SrLaSn2O6 (space group R32) was studied in SevenNet-l3i5 (machine-learned potential) (remark: without LO-TO splitting), where its top optical phonon equals 440 cm⁻¹.
Within GGA-PBE, hexagonal ReMoTe4 (space group P-6m2, #187) is found to have a density of states within about 0.2 eV of the Fermi level of 0.587 states/eV per atom, a spin polarisation near the Fermi level of 17.80 % and a largest spin moment on one atom of 0.358 μB.
Within GGA-PBEsol, trigonal Zn3CdS3Se (space group P3m1, #156) (+1.5% biaxial strain in the (0001) plane) is found to have an energy relative to the unstrained cell of 3.410 meV/atom and a mean in-plane stress, positive in tension of 1.855 GPa.
Within SevenNet-l3i5 (machine-learned potential), tetragonal MoWO6 (space group P4/mmm, #123) is found to have a volume of 14 Å³ per atom.